Simulation summary

| Crystal | Case | Method | Remark | Result |
|---|---|---|---|---|
| reaction H2O + GaCl2(NH2)(H2O) → NH3 + GaCl2(OH)(H2O) in aqueous solution | 1 M undissociated species in pure water, implicit solvent only | r2SCAN-D4/SMD//B3LYP-D4 | checked against only a few measurements | free-energy change ΔG from reactants to products at 25 °C 50.2 kJ/mol |
| the aqueous reaction H2O + Si(OH)3(OGe(OH)3) → Si(OH)4 + Ge(OH)4 | undissociated molecules at 1 mol/L in pure water, no explicit solvent | LC-ωPBE-D3(BJ)/SMD//B3LYP-D4 | checked against only a few measurements | free-energy change ΔG from reactants to products at 25 °C -3.3 kJ/mol |
| reaction in water with HBr and Ti(OH)3(NHTi(OH)3) as reactants and Ti(OH)3(NH2) and TiBr(OH)3 as products | 1 M undissociated species in pure water, implicit solvent only | LC-ωPBE-D3(BJ)/SMD//B3LYP-D4 | checked against only a few measurements | free-energy change ΔG from reactants to products at 25 °C -108.4 kJ/mol |
| the aqueous reaction CH3C(O)OOH + GeH(GeH3)3 → CH3COOH + Ge(OH)(GeH3)3 | undissociated molecules at 1 mol/L in pure water, no explicit solvent | PBE0-D3(BJ)/SMD//B3LYP-D4 | checked against only a few measurements | free-energy change ΔG from reactants to products at 25 °C -344.7 kJ/mol |
| reaction HCl + S(GeH3)(GeH2OH) → GeH2Cl(OH) + SH(GeH3) in aqueous solution | 1 M undissociated species in pure water, implicit solvent only | LC-ωPBE-D3(BJ)/SMD//B3LYP-D4 | checked against only a few measurements | free-energy change ΔG from reactants to products at 25 °C -28.4 kJ/mol |
| reaction HBr + Te(GeH3)(GeH2OH) → TeH(GeH3) + GeH2Br(OH) in aqueous solution | 1 M undissociated species in pure water, implicit solvent only | PBE0-D3(BJ)/SMD//B3LYP-D4 | checked against only a few measurements | free-energy change ΔG from reactants to products at 25 °C -23.8 kJ/mol |
| reaction SiH2F(GeH3) + H2O → SiH2F(OH) + GeH4 in aqueous solution | 1 M undissociated species in pure water, implicit solvent only | PBE0-D3(BJ)/SMD//B3LYP-D4 | checked against only a few measurements | free-energy change ΔG from reactants to products at 25 °C -88.5 kJ/mol |
| the aqueous reaction H13FSi9 (SMILES F[Si]12[SiH2][SiH]3[SiH2][SiH]([SiH2][SiH]1[SiH2]3)[SiH2]2) + H2O2 → H13FOSi9 (SMILES F[Si]12O[SiH]3[SiH2][SiH]([SiH2][SiH]([SiH2]3)[SiH2]1)[SiH2]2) + H2O | undissociated molecules at 1 mol/L in pure water, no explicit solvent | ωB97M-V/SMD//B3LYP-D4 | checked against only a few measurements | free-energy change ΔG from reactants to products at 25 °C -506.6 kJ/mol; electronic energy of reaction -523.1 kJ/mol |